Computed values

With HSE06@PBE, we obtain for Ta3NbO10 (Pm) (-1.2% biaxial strain in the (010) plane) a theoretical lowest direct band-gap energy E$_{dir}$ of 4.112 eV.

Calculations on GeBi$_2$Te$_4$ (R3m) (-3% biaxial strain in the (0001) plane) with rVV10 yield a theoretical band gap E$_g$ of 0.18 eV. Experiment gives unstrained GeBi2Te4 (trigonal, R-3m) a band gap of 0.19 eV.

With SevenNet-l3i5 (machine-learned potential), we obtain for ZrGe$_2$SiO$_8$ (Pmmm) a formation enthalpy of -2.16 eV atom⁻¹.

With r2SCAN meta-GGA, we obtain for TiWO5 (Pm) a shortest Ti–neighbor distance in the first coordination shell of 1.860 Å and a first-shell Ti bond distance (max.) of 2.141 Å.

With r2SCAN meta-GGA, we obtain for Ru4Cu3Al3 (C2/m) (-1.5% biaxial strain in the (001) plane) a first-shell Al bond distance (max.) of 3.167 Å and an ε$_{zz}$ (z normal to the (001) plane) of 2.143 %.

Calculations on the barium lead zirconium oxide BaPbZr$_2$O$_6$ (Pmm2) with DFT (PBE) yield a conduction-band effective mass of 0.69 m₀.

With AM05, we obtain for the manganese platinum silver germanide MnPtAgGe (F$\bar{4}$3m) a magnetic moment of 1.03 μB/atom.

With DFT-LDA, we obtain for Heusler Rh2MnSn (Fm-3m) an electronic DOS in a window of about ±0.2 eV centered on the Fermi energy of 0.558 states/eV per atom, an average Fermi velocity of 3.773 10⁵ m/s, a spin polarisation in the vicinity of the Fermi level of -6.39 % and a maximum local spin moment of 3.622 μB.